Calculated properties

DFT (PBE) predicts that the (0001) face of rhombohedral diindium trioxide (4.8 Å thin film) has a computed direct gap Eg,dir of 1.284 eV. Experimentally, bulk In2O3 (Ia-3) has an optical gap of 3.7 eV.
DFT (PBEsol) predicts that the (010) face of alpha-PbO2-type germanium(IV) oxide (space group Pbcn) (5.4 Å thin film) has an ionization energy of 7.75 eV.
r²SCAN+D3(BJ) predicts that a two-dimensional (2D) nanosheet of ordered In0.5Ga0.5S (space group P63mc) (4 monolayers) has an average distance from each atom to its closest neighbor of 2.429 Å, a thickness between the outermost atoms of 28.94 Å and an average interlayer distance d of 8.017 Å.
DFT-LDA predicts that Al3BP4 (space group P-43m) has a volume of 17.6 A^3/atom.
DFT (PBE) gives Co3Ag (space group Pm-3m) a ΔH_mix from the Fm-3m end members Ag and Co of 340.3 meV/atom, a polycrystalline Poisson's ratio ν (Hill average) of 0.297, a polycrystalline P-wave velocity of 5.415 km/s, an isotropic aggregate VS of 2.911 km/s and a Debye temperature from elastic constants of 415.5 K.
DFT (PBEsol) gives Br substituting for Te in Zr6FeTe2 (space group P31m) (1 in 6) a DOS near EF (about ±0.4 eV) of 0.858 states/eV per atom.
r2SCAN meta-GGA gives the (11-20) face of ordered SnS0.5Se0.5 (space group R-3m) (8.3 Å thin film) an ionization energy of 4.67 eV.
r²SCAN+rVV10 predicts that a two-dimensional (2D) nanosheet of boron nitride (BN) (space group P-6m2) (1 ML) has a formation energy from the elements of -1.35 eV per atom.